[HSE06 ΔSCF on r²SCAN+rVV10 geometries] amorphous SiO2 surface at a coverage of 4.1 OH per nm², surface O atom (bonded to Si; accepting an H bond from N, accepting an H bond from O; 0.4 Å below the adsorbate-free surface's top heavy atom) beside reacted HNMe2 (turned into C2H8N (with H from the slab, with no bond to the surface)), coverage 0.69 per nm² (remark: its lab check passed, but had no case like this; one small patch, and a learned potential made the glass; the surface is metastable, as it has a lower form; other products may be lower): O 1s XPS binding energy referred to the vacuum level of the surface before adsorption and calibrated to a single measured peak = 536.07 eV, XPS chemical shift of O 1s from the substrate component = -2.10 eV
[HSE06 ΔSCF on r²SCAN+rVV10 geometries] amorphous HfO2 with 6.7 OH per nm², surface O atom (bonded to H and Hf, and to C of the adsorbate; donating an H bond to O; 0.4 Å below the adsorbate-free surface's top heavy atom) beside intact adsorbed MeCHO, coverage 0.84 per nm² (remark: its lab check passed, but had no case like this; one small patch, and a learned potential made the glass; a bond of the surface opens): O 1s XPS binding energy referred to the vacuum level of the surface before adsorption and calibrated to a single measured peak = 537.53 eV, XPS chemical shift of O 1s from the substrate component = 3.18 eV
[r²SCAN ΔSCF on r²SCAN+rVV10 geometries] hydroxylated α-Al2O3(0001) surface with 15.3 bridging OH groups per nm², O atom (in C6H15O3Si; bonded to C and Si; accepting an H bond from O; one of 3 alike) of the adsorbed product of the step O-H* + Si(OEt)4 → O-Si(OEt)3* + EtOH, coverage 0.73 per nm² (remark: its lab check passed, but had no case like this; the product may have lower forms): O 1s XPS binding energy referred to the vacuum level of the surface before adsorption and calibrated to a single measured peak = 536.85 eV, XPS chemical shift of O 1s from the substrate component = 2.61 eV, initial-state part of BE(O 1s) − BE(substrate O 1s) = 2.04 eV, final-state component of the O 1s CLS (referenced to the substrate line) = 0.57 eV